Co3Ni (P21/m) | DFT (r2SCAN) | average QTAIM atomic volume of Co: 10.5 Å^3 | average QTAIM atomic volume of Ni: 10.8 Å^3
GdCrON (Pca21) | DFT (r2SCAN) | average QTAIM atomic volume of Gd: 15.4 Å^3 | average QTAIM atomic volume of Cr: 12.1 Å^3 | average QTAIM atomic volume of O: 13.5 Å^3 | average QTAIM atomic volume of N: 12.7 Å^3
GeSCl (Cm) | r²SCAN+rVV10 | average QTAIM atomic volume of Ge: 16.3 Å^3 | average QTAIM atomic volume of S: 29.1 Å^3 | average QTAIM atomic volume of Cl: 32.1 Å^3
potassium yttrium polyphosphate (KYP4O12) (C2/c) | DFT (r2SCAN) | average QTAIM atomic volume of K: 20.6 Å^3 | average QTAIM atomic volume of Y: 12.1 Å^3 | average QTAIM atomic volume of P: 2.8 Å^3 | average QTAIM atomic volume of O: 15.9 Å^3
La3Pt4Si2 (C2/m) | DFT (r2SCAN) | average QTAIM atomic volume of La: 21.0 Å^3 | average QTAIM atomic volume of Pt: 26.7 Å^3 | average QTAIM atomic volume of Si: 16.1 Å^3
Y2CoS (Cmcm) | DFT (r2SCAN) | average QTAIM atomic volume of Y: 16.9 Å^3 | average QTAIM atomic volume of Co: 24.5 Å^3 | average QTAIM atomic volume of S: 27.2 Å^3
CaMnTe2 (P-3m1) | r²SCAN+rVV10 | average QTAIM atomic volume of Ca: 14.4 Å^3 | average QTAIM atomic volume of Mn: 14.3 Å^3 | average QTAIM atomic volume of Te: 42.0 Å^3
LaPdScS3 (P21/m) | DFT (r2SCAN) | average QTAIM atomic volume of La: 20.4 Å^3 | average QTAIM atomic volume of Pd: 17.8 Å^3 | average QTAIM atomic volume of Sc: 10.2 Å^3 | average QTAIM atomic volume of S: 24.4 Å^3
Sr8Pd2Pt (C2/m) | DFT (r2SCAN) | average QTAIM atomic volume of Sr: 33.3 Å^3 | average QTAIM atomic volume of Pd: 59.0 Å^3 | average QTAIM atomic volume of Pt: 61.0 Å^3
SrCrRhP2 (I-4m2) | DFT (r2SCAN) | average QTAIM atomic volume of Sr: 18.6 Å^3 | average QTAIM atomic volume of Cr: 11.2 Å^3 | average QTAIM atomic volume of Rh: 18.3 Å^3 | average QTAIM atomic volume of P: 22.2 Å^3
RbTa3O6(SeO3)2 (P-3m1) | DFT (r2SCAN) | average QTAIM atomic volume of Rb: 28.1 Å^3 | average QTAIM atomic volume of Ta: 9.1 Å^3 | average QTAIM atomic volume of Se: 14.7 Å^3 | average QTAIM atomic volume of O: 15.7 Å^3
C11H12N2OS (P-1) | r²SCAN+rVV10 | average QTAIM atomic volume of C: 9.0 Å^3 | average QTAIM atomic volume of H: 6.3 Å^3 | average QTAIM atomic volume of O: 16.8 Å^3 | average QTAIM atomic volume of N: 14.2 Å^3 | average QTAIM atomic volume of S: 22.5 Å^3